First-principles data

Within hybrid DFT (HSE06), low-density amorphous InGaZnO₄ (4.75 g/cm³) with an O vacancy (168-atom sample no. 8, Fermi level at the conduction band minimum, against ½O2) (remark: a learned potential made the glass; not checked against measurements) is found to have a formation energy at the most stable site (charge 0) of 2.49 eV.